DFT-r2SCAN run on Ru (ruthenium metal) (No. 194), decohesion at a (0001) layer of interstitial hydrogen atoms, 15.79 H nm⁻² = 1 H per 2D primitive cell, cell charge q = 0, layer spacing d = 2.13 Å at the cut, H-bearing surface relaxed after cleavage finished: vacuum work function (of the face with H) = 5.03 eV
DFT-r2SCAN run on Cu (copper) (No. 225), (111) cleavage with Ge replacing Cu atoms at the fracture plane, germanium sheet concentration 4.52/nm², equivalent to 1 in every 4 primitive planar cells, neutral supercell, split at an interlayer distance of 2.06 Å and then relaxed, Ge on the exposed face finished: vacuum work function (of the face with Ge) = 4.73 eV
optB88-vdW//rev-vdW-DF2 run on ZrSi2 (zirconium disilicide) (No. 63), (021) slab, outer planes as cut: Zr/Zr/Si/Si at depths of 0.0/0.3/0.9/1.3 Å, axes: 3.7 × 14.8 × 3.7 Å (remark: not checked against measurements) finished: vacuum work function = 3.32 eV; vs experimental value: ZrSi2 (Cmcm): work function = 3.95 eV
RPBE on rescaled PBEsol geometries run on TiN (Fm-3m), (332) surface, unreconstructed, vicinal to N-ended (111), second lowest-energy edge termination in PBEsol at midway chemical potentials, whose least coordinated atom is N with 2 neighbours, with 0.33 more N atoms per period than the crystal and its terraces would have (remark: not checked against measurements) finished: vacuum work function = 6.95 eV; vs experimental value: TiN (Fm-3m): work function = 3.75 eV